Calculated properties

Task: estimate the PBE0 result for Al₆PAs₅ [R3, rhombohedral] (using the Ga₆PAs₅ cell parameters).
Answer: calculated band gap 3.1 eV

Task: estimate the r2SCAN+D3(BJ) result for W₂Re₃S₆Se₄ [Cm, monoclinic] (under an applied pressure of 2 GPa).
Answer: longest Se bond length in the first coordination shell 2.586 angstrom and volume change -3.777 %